Computed values

monoclinic NbS₈SnTi₂ (P2/m); r²SCAN+D3(BJ); ⟨d⟩ from the Ti site to its 6 NNs 2.440 Å
monoclinic ordered Ti₀.₅Zr₀.₅WC₂ (P2/m); r²SCAN; ⟨d⟩ from the Ti site to its 6 NNs 2.218 Å
Ti2InTe4 (P2/m); r²SCAN; ⟨d⟩ from the Ti site to its 6 NNs 2.789 Å
monoclinic S₆SnTiV (Cm); r²SCAN+D3(BJ); ⟨d⟩ from the Ti site to its 6 NNs 2.432 Å